Within r2SCAN+rVV10, Bi$_{3}$Cl$_{7}$Se (space group #156) is found to have a closest Bi–Cl contact distance of 2.74 angstrom and a closest Bi–Se contact distance of 2.81 angstrom.